Computed values

[r2SCAN meta-GGA] monoclinic Mn₃Pd₇ (C2/m), (510) slab (remark: on (510), next to Pd): dissociative chemisorption energy of CH₄ with fragments on neighbouring sites at the r²SCAN level = 0.09 eV
[r2SCAN meta-GGA] orthorhombic Sc₂CoSn₆ (Cmmm), (010) slab (remark: on the Sc side of (010), next to Sc): dissociative chemisorption energy of CH₄ with fragments on neighbouring sites at the r²SCAN level = 0.70 eV
[r2SCAN meta-GGA] InGa7As8 (F-43m), (110) surface (remark: on the GaAs side of (110), C next to Ga, H to As): dissociative chemisorption energy of CH₄ with fragments on neighbouring sites at the r²SCAN level = 0.80 eV
[r2SCAN meta-GGA] orthorhombic SmPtGa₄ (Cmcm), (010) slab (remark: on (010), next to Ga and Sm): dissociative chemisorption energy of CH₄ with fragments on neighbouring sites at the r²SCAN level = 0.17 eV